Q: What does r2SCAN+U shifted to the HSE06 gap give for LaNi$_2$O$_4$ (#15)?
A: The refractive index extrapolated to infinite wavelength is 2.32, the high-frequency dielectric constant ε$_∞$ is 5.38, the n(589 nm) is 2.54, the birefringence in the long-wavelength limit is 0.434, the birefringence at a wavelength of 589 nm is 0.625 and the energy at which direct absorption first reaches 1 per micrometre is 2.34 eV.

Task: estimate the r2SCAN result for ZnSiF$_6$ (zinc fluosilicate) (#163).
Answer: formation energy per atom -3.10 eV/atom